Q: What does rev-vdW-DF2//r2SCAN+rVV10 give for the reaction [C5H13O2Si]* + Ru(tmm)(CO)3 → [C5H13O2Si]Ru(tmm)(CO)2* + CO (Ru(tmm)(CO)3 = tricarbonyl(trimethylenemethane)ruthenium) at a full inhibitor layer of trimethoxy(propyl)silane (bound by Si(nPr)(OMe)3 + H* → SiC5H13O2* + CH4O; 2.8 per nm²) on a-SiO2 (4.1 OH/nm²) (1.45 nm² surface unit cell) (remark: not checked against measurements; one patch of a glass that a learned potential made; the separated products may be too high; the slab has a lower form)?
A: The reaction energy between isolated reactants and isolated products is 1.41 eV.

Q: What does rev-vdW-DF2 give for the reaction C2* → 2 C* on Si-terminated HfSi(210) (axes b < c < a) (remark: not checked against measurements; the surface itself rearranges)?
A: The ΔE_r (each adsorbed species calculated separately) is 1.25 eV.

Q: What does optB88-vdW//rev-vdW-DF2 give for the conversion of adsorbed CH3CH(CH3)NC(CH3)NC(CH3)CH3 and adsorbed oxygen into adsorbed CH3CH(CH3)NC(CH3)NC(CH2)CH3 and adsorbed OH on Cu(111) (remark: not checked against measurements)?
A: The ΔE_r (each adsorbed species calculated separately) is -0.70 eV.

Task: estimate the PBE0-D3(BJ) on r2SCAN+rVV10 geometries result for the reaction Al-O + HCl → Al-Cl + H-O of one molecule with one Al-O bond in Al2O3 in the amorphous state (one typical bond, r = 1.77 Å, θ(Al–O–Al) = 130°/134° to it, nearest neighbors of attacked Al: 5 O, of leaving O: 3 Al) (remark: the same calculation in r2SCAN+rVV10 missed its lab check on reaction energies; a learned potential made the glass; other bonds change too; the search is unsure in glasses with a metal; the molecule falls apart with no barrier; the attacked bond doesn't fully break; counted from a lower form of the glass).
Answer: energy change on reaction, starting from the free gas and the gas-free glass (negative when favoured) 1.84 eV

Task: estimate the optB88-vdW//rev-vdW-DF2 result for the dissociation of adsorbed C2 into 2 C adatoms on Rh(211) (remark: not checked against measurements).
Answer: ΔE_r (each adsorbed species calculated separately) -0.42 eV

Task: estimate the RPBE//rev-vdW-DF2 result for SiH3SiH2SiH2_ad → SiH3SiH2_ad + SiH2_ad on ZrSi2(021) (Si-term., c < a < b) (remark: not checked against measurements).
Answer: ΔE_r (each adsorbed species calculated separately) -0.47 eV

Task: estimate the rev-vdW-DF2 result for the elementary step *CO → *C + *O on Ru(0001) in the presence of 9.8 preadsorbed CO per nm² (1.02 nm² surface supercell) (remark: not checked against measurements).
Answer: ΔE_r (each adsorbed species calculated separately) 0.52 eV

Q: What does RPBE//rev-vdW-DF2 give for the reaction CH3N(CH2)CH2CHN(CH3)CH3* → CH3N(CH2)CH2CHN(CH2)CH3* + H* on Co/Si-terminated CoSi(100) (remark: not checked against measurements)?
A: The ΔE_r (each adsorbed species calculated separately) is 0.54 eV.

Task: estimate the rev-vdW-DF2 result for the reaction WO2* → WO* + O* on Si-terminated tetragonal WSi2(112) (remark: this method puts whole depositions too far uphill; the surface itself rearranges).
Answer: ΔE_r (each adsorbed species calculated separately) 0.23 eV

Task: estimate the RPBE//rev-vdW-DF2 result for the reaction of Al(CH3CH(CH2)CH3)3Cl* with Ti(CH3)Cl2* to form Al(CH3CH(CH2)CH3)2Cl* and Ti(CH3CH(CH2)CH3)(CH3)Cl2* on aluminum-terminated Al3Ti(110) (remark: this method puts whole depositions too far uphill).
Answer: ΔE_r (each adsorbed species calculated separately) -0.12 eV

Q: What does r2SCAN+rVV10//rev-vdW-DF2 give for the elementary step Ir(cyclo[C(CH2)CHCHCHCH])(COD)* → Ir(COD)* + cyclo[C(CH2)CHCHCHCH]* over Ir(111) (cod: 1,5-cyclooctadiene) (remark: this method puts whole depositions too far uphill)?
A: The ΔE_r (each adsorbed species calculated separately) is -0.54 eV.

Q: What does optB88-vdW//rev-vdW-DF2 give for SiH3* dissociation to SiH2* + H* on Si-terminated IrSi(011) (cell axes ordered b < a < c) (remark: not checked against measurements)?
A: The ΔE_r (each adsorbed species calculated separately) is -0.23 eV.

Q: What does optB88-vdW//rev-vdW-DF2 give for ScBr3(ads) → ScBr2(ads) + Br(ads) on Al3Sc(111) with mixed Al/Sc termination (remark: this method puts whole depositions too far uphill)?
A: The ΔE_r (each adsorbed species calculated separately) is 0.70 eV.

Task: estimate the optB88-vdW//rev-vdW-DF2 result for the reaction CH2CO* → CH2* + CO* on Mo(111) (remark: not checked against measurements).
Answer: ΔE_r (each adsorbed species calculated separately) 0.13 eV

Task: estimate the r2SCAN+rVV10 result for the etch step XeF2(g) → F (on 3 Ta) + XeF (on 3 Ta) (XeF2 breaking its Xe-F bond) on bare Ta(110) (1.23 nm² cell) (remark: not checked against measurements).
Answer: energy of the product relative to the separated reactants -4.73 eV

Q: What does rev-vdW-DF2 give for the formation of cyclo[CH(SiI)CHCHCHCH]* and I* from cyclo[CH(SiI2)CHCHCHCH]* on the Si termination of tetragonal MoSi2(112) (remark: not checked against measurements; the surface itself rearranges)?
A: The ΔE_r (each adsorbed species calculated separately) is -0.18 eV.

Task: estimate the r2SCAN+rVV10//rev-vdW-DF2 result for the reaction Ti(CH3CH(CH3)O)4(NH2)* + H* → Ti(CH3CH(CH3)O)3(NH2)* + CH3CH(CH3)OH* on N/Ti-terminated TiN(100) (remark: this method puts whole depositions too far uphill).
Answer: ΔE_r (each adsorbed species calculated separately) 0.58 eV

Q: What does RPBE//rev-vdW-DF2 give for the reaction NH* → H* + N* on Sc/Si-terminated ScSi(010) (axes c < a < b) (remark: not checked against measurements; the program warned about an electronic state)?
A: The ΔE_r (each adsorbed species calculated separately) is 0.07 eV.

Task: estimate the ωB97M-V//r2SCAN+rVV10 result for the reaction F* + H* → HF(g) (recombinative desorption) at the two atoms of one dimer (Ge-F and Ge-H) on otherwise H-terminated Si(001)-(2×1) (surface cell area 2.36 nm²) (remark: not checked against measurements).
Answer: ΔE_rxn (separated products) 1.93 eV, ΔE_r to the adsorbed product state, prior to desorption 1.59 eV and energy cost of desorbing the gaseous product from the surface 0.34 eV

Task: estimate the r2SCAN+rVV10 result for the reaction SiMe2(NMe2)2 → SiMe2(NMe2)* + NMe2* (SiMe2(NMe2)2 = bis(dimethylamino)dimethylsilane) on a-WO3 surface (4.1 OH nm⁻²) representing the native oxide of tungsten (1.46 nm² surface unit cell) (remark: not checked against measurements; one patch of a glass that a learned potential made).
Answer: reaction energy from the separated reactants to the adsorbed products -1.65 eV

Q: What does r2SCAN+rVV10//rev-vdW-DF2 give for loss of one H atom from adsorbed CH3CCH2 to the surface, forming CH3CCH* and H*, on Si-terminated TiSi2 (C54) (111) (remark: not checked against measurements)?
A: The ΔE_r (each adsorbed species calculated separately) is -0.03 eV.

Q: What does r2SCAN+rVV10//rev-vdW-DF2 give for CNH2(ads) → NH2(ads) + C(ads) on Si-terminated Mo3Si(110) (remark: not checked against measurements)?
A: The ΔE_r (each adsorbed species calculated separately) is 0.04 eV.

Task: estimate the r2SCAN+rVV10//rev-vdW-DF2 result for splitting of chemisorbed CCCHCCF2 into adsorbed CCCHCCF and a fluorine adatom on Al-terminated θ-CuAl2(001) (remark: not checked against measurements).
Answer: ΔE_r (each adsorbed species calculated separately) -1.97 eV

Q: What does r2SCAN+rVV10//rev-vdW-DF2 give for the reaction Ni(cyclo[C(CHCH3)CHCHCHCH])* → Ni* + cyclo[C(CHCH3)CHCHCHCH]* on Al/Ni-terminated NiAl(110) precovered with 2.1 I per nm² (0.94 nm² surface supercell) (remark: this method puts whole depositions too far uphill)?
A: The ΔE_r (each adsorbed species calculated separately) is 0.69 eV.

Q: What does optB88-vdW//rev-vdW-DF2 give for BBB(ads) → B2(ads) + B(ads) on IrAl(110) with mixed Al/Ir termination (remark: not checked against measurements)?
A: The ΔE_r (each adsorbed species calculated separately) is 0.31 eV.

Q: What does rev-vdW-DF2//r2SCAN+rVV10 give for the reaction Ru(tmm)(CO)3 → Ru(tmm)(CO)2* + CO (Ru(tmm)(CO)3 = tricarbonyl(trimethylenemethane)ruthenium) at a full inhibitor layer of acetic acid (bound by AcOH + OH* → C2H3O2* + H2O; 3.9 per nm²), less one molecule per cell, on a-Ta2O5 (4.7 OH/nm²) (1.27 nm² surface unit cell) (remark: not checked against measurements; one patch of a glass that a learned potential made; other bonds change too; the slab has a lower form)?
A: The reaction energy from the separated reactants to the adsorbed products is 0.59 eV and the reaction energy between isolated reactants and isolated products is 0.71 eV.

Q: What does RPBE//r2SCAN+rVV10 give for the etch step (*O)(*Si)(*SiH)SiH + F2(g) → (*O)(*Si)SiHF + *SiHF (F2 breaking the Si-Si dimer bond; O inserted in one of its back bonds) on Si(100)-(2×1), with one H on each dimer atom (1.18 nm² cell) (remark: not checked against measurements)?
A: The energy of the product relative to the separated reactants is -7.38 eV and the reaction energy from the separated reactants to the product, at the best site found is -7.43 eV.

Q: What does rev-vdW-DF2 give for CH3CNHCH3(ads) → CH3CNHCH2(ads) + H(ads) on NiSi(111) with mixed Ni/Si termination (remark: not checked against measurements)?
A: The ΔE_r (each adsorbed species calculated separately) is 0.07 eV.

Task: estimate the ωB97M-V//r2SCAN+rVV10 result for the reaction O-H* + Hf(NMe2)4 → O-Hf(NMe2)3* + HNMe2 (Hf(NMe2)4 = tetrakis(dimethylamido)hafnium) at a full inhibitor layer of butanethiol (bound by BuSH + OH* → C4H9S* + H2O; 3.3 per nm²), less one molecule per cell, on a-HfO2 (6.7 OH/nm²) (1.19 nm² surface unit cell) (remark: not checked against measurements; one patch of a glass that a learned potential made; the separated products may be too high).
Answer: reaction energy between isolated reactants and isolated products -1.72 eV

Q: What does rev-vdW-DF2 give for the conversion of adsorbed CH3CH(CH2)NC(CH3)O and adsorbed oxygen into adsorbed CH3CH(CH)NC(CH3)O and adsorbed OH on Co(0001) (remark: not checked against measurements)?
A: The ΔE_r (each adsorbed species calculated separately) is 0.19 eV.

Q: What does rev-vdW-DF2 on r2SCAN+rVV10 geometries give for the reaction Zr-O + HCl → Zr-Cl + H-O of one molecule with one Zr-O bond in amorphous ZrO2 (mean over 3 typical bonds) (remark: the same calculation in r2SCAN+rVV10 missed its lab check on reaction energies; a learned potential made the glass; the search is unsure in glasses with a metal; many such bonds gave no path; at some sites the attacked bond doesn't fully break; at some sites it includes a lasting rearrangement of the glass)?
A: The energy change on reaction, starting from the free gas and the gas-free glass (negative when favoured) is 1.20 eV.

Task: estimate the rev-vdW-DF2 result for the reaction RhF* + H* → Rh* + HF* on Al/Rh-terminated RhAl(110) (remark: this method puts whole depositions too far uphill).
Answer: ΔE_r (each adsorbed species calculated separately) 0.54 eV